the gas-phase dissociative electron attachment e⁻ + Rh(hfac)(C2H4)2 → Rh(hfac)(C2H4)⁻ + C2H4, hfac: hexafluoroacetylacetonato / B2GP-PLYP-D3(BJ)//ωB97X-D3(BJ) (remark: not checked against measurements) / thermochemical threshold energy at 0 K: 0.02 eV
the gas-phase dissociative electron attachment e⁻ + AlH2(nBu) → AlH2⁻ + nBu / CCSD(T)//ωB97X-D3(BJ) (remark: not checked against measurements) / thermochemical threshold energy at 0 K: 2.21 eV
reaction TaI3(g) + e⁻ → TaI2⁺(g) + I⁻(g) + e⁻ / PBE0-D3(BJ)//ωB97X-D3(BJ) (remark: not checked against measurements; a ground state's spin is unsure) / thermochemical threshold energy at 0 K: 7.76 eV
Si2H6(g) + e⁻ → SiH3⁻(g) + SiH3(g) / CCSD(T)//ωB97X-D3(BJ) (remark: not checked against measurements) / thermochemical threshold energy at 0 K: 1.85 eV
gas-phase dissociative ionization e⁻ + HMe-amd → Me-amd + H⁺ + 2 e⁻, parent molecule: N,N'-dimethylacetamidine / r2SCAN-D4//ωB97X-D3(BJ) / thermochemical threshold energy at 0 K: 17.41 eV
GeH2⁻ formation by DEA to GeH2·THF with loss of THF in the gas phase, thf: tetrahydrofuran / PBE0-D3(BJ)//ωB97X-D3(BJ) (remark: not checked against measurements) / thermochemical threshold energy at 0 K: -0.39 eV
gas-phase dissociative electron attachment e⁻ + GaMe2(SiH3) → GaMe2⁻ + SiH3 / B2GP-PLYP-D3(BJ)//ωB97X-D3(BJ) (remark: not checked against measurements) / thermochemical threshold energy at 0 K: 2.01 eV
gas-phase dissociative electron attachment e⁻ + TaO(OMe)2 → Ta(OMe)2⁻ + O / CCSD(T)//ωB97X-D3(BJ) (remark: not checked against measurements; a ground state's spin is unsure) / thermochemical threshold energy at 0 K: 7.33 eV
the gas-phase dissociative electron attachment e⁻ + Li(MeCp) → Li⁻ + MeCp / PBE0-D3(BJ)//ωB97X-D3(BJ) (remark: not checked against measurements) / thermochemical threshold energy at 0 K: 2.86 eV
gas-phase dissociative ionization e⁻ + SiH2Et2 → SiHEt2⁺ + H + 2 e⁻ / CCSD(T)//ωB97X-D3(BJ) (remark: not checked against measurements) / thermochemical threshold energy at 0 K: 10.51 eV
reaction IrF2Cl(g) + e⁻ → IrF2⁺(g) + Cl⁻(g) + e⁻ / r2SCAN-D4//ωB97X-D3(BJ) (remark: not checked against measurements) / thermochemical threshold energy at 0 K: 9.58 eV
gas-phase dissociative ionization e⁻ + Zr(allyl)Cl3 → Zr(allyl)Cl2⁺ + Cl + 2 e⁻ / PBE0-D3(BJ)//ωB97X-D3(BJ) (remark: not checked against measurements) / thermochemical threshold energy at 0 K: 11.27 eV